Calculated properties

When the reaction BH3(g) → BH2* + H* (dissociative adsorption) at the two atoms of one dimer (bare Si and bare Si) on clean silicon (001) 2×1 surface with one phosphorus atom in the nearest like top-layer site not bonded to the site (2.36 nm² cell) is calculated with r²SCAN+rVV10, the R(B-Si) in the transition-state geometry, new bond is 1.98 Å, the R(H-Si) in the transition-state geometry, new bond is 1.53 Å, the transition-state interatomic distance of the B–H bond broken in the reaction is 1.89 Å and the lower bound on the imaginary frequency of the transition state is 297 cm^-1.